DFT results

crystal	space group	theory	remark	result
Al2PAs	#166	GFN1-xTB (tight binding)	-	elastic constant C44 18.81 GPa; Poisson's ratio (Hill average) 0.316; Vickers hardness (empirical estimate) 3.416 GPa; longitudinal speed of sound in a polycrystal 5.395 km/s; transverse speed of sound in a polycrystal 2.799 km/s; elastic Debye temperature 328.1 K
ZnRu4Ta3	#166	PET-OMat-S (machine-learned potential)	-	elastic constant C44 73.55 GPa; Poisson's ratio (Hill average) 0.335; longitudinal speed of sound in a polycrystal 5.046 km/s; transverse speed of sound in a polycrystal 2.512 km/s; elastic Debye temperature 337.3 K
Hg3Cd4Se3Te4	#160	PET-OMAD-S (machine-learned potential)	-	elastic constant C44 10.96 GPa; Poisson's ratio (Hill average) 0.368; longitudinal speed of sound in a polycrystal 3.033 km/s; transverse speed of sound in a polycrystal 1.384 km/s; elastic Debye temperature 146.7 K
Hg5CdS5Se	#156	PET-OMAD-S (machine-learned potential)	-	elastic constant C44 11.33 GPa; Poisson's ratio (Hill average) 0.387; longitudinal speed of sound in a polycrystal 3.213 km/s; transverse speed of sound in a polycrystal 1.380 km/s; elastic Debye temperature 157.1 K
CoFe7	#139	SevenNet-0 (machine-learned potential)	-	elastic constant C44 97.18 GPa; Poisson's ratio (Hill average) 0.290; longitudinal speed of sound in a polycrystal 4.351 km/s; transverse speed of sound in a polycrystal 2.365 km/s; elastic Debye temperature 349.0 K
TaMg2S3	#164	SevenNet-0 (machine-learned potential)	-	elastic constant C44 36.66 GPa; Poisson's ratio (Hill average) 0.380; longitudinal speed of sound in a polycrystal 5.471 km/s; transverse speed of sound in a polycrystal 2.410 km/s; elastic Debye temperature 316.1 K
Al4Mo3	#139	PET-OMAD-S (machine-learned potential)	-	elastic constant C44 113.4 GPa; Poisson's ratio (Hill average) 0.372
NbMnAs	P-62m	SevenNet-0 (machine-learned potential)	not the ground state	elastic constant C44 43.64 GPa; Poisson's ratio (Hill average) 0.421; longitudinal speed of sound in a polycrystal 5.240 km/s; transverse speed of sound in a polycrystal 1.936 km/s; elastic Debye temperature 268.1 K
BiCd2AcO6	#146	MACE-MPA-0 (machine-learned potential)	-	elastic constant C44 39.99 GPa; Poisson's ratio (Hill average) 0.337; longitudinal speed of sound in a polycrystal 4.389 km/s; transverse speed of sound in a polycrystal 2.178 km/s; elastic Debye temperature 289.5 K
MgZn5S5Se	P3m1	SevenNet-l3i5 (machine-learned potential)	-	elastic constant C44 21.75 GPa; Poisson's ratio (Hill average) 0.325; longitudinal speed of sound in a polycrystal 5.083 km/s; transverse speed of sound in a polycrystal 2.587 km/s; elastic Debye temperature 311.5 K
Pb5GeSe3S3	P4/mmm	GGA-PBEsol	-	elastic constant C44 16.82 GPa; Poisson's ratio (Hill average) 0.270; longitudinal speed of sound in a polycrystal 3.579 km/s; transverse speed of sound in a polycrystal 2.009 km/s; elastic Debye temperature 224.4 K
TaNi4Al5	P4/mmm	MACE-MPA-0 (machine-learned potential)	-	elastic constant C44 120.9 GPa; Poisson's ratio (Hill average) 0.307; longitudinal speed of sound in a polycrystal 6.245 km/s; transverse speed of sound in a polycrystal 3.292 km/s; elastic Debye temperature 467.6 K